DFT results

HSE06 (partly with r2SCAN force constants) + T-matrix and Boltzmann transport predicts that Al$_{\mathrm{C}}$ in beta-SiC (defect conc. 1E20/cm3, q = +1, 2 unpaired e⁻, excl. free-carrier scattering) (remark: the same calculation in r2SCAN missed its lab check on dopants that give free carriers; leaves out scattering by the defect's spin or reorientation; may not be converged in the phonon mesh; rough, as its electronic state depends on the k-points) has a lattice thermal conductivity at 300 K (with only the defect's mass change) of 458 W/(m K).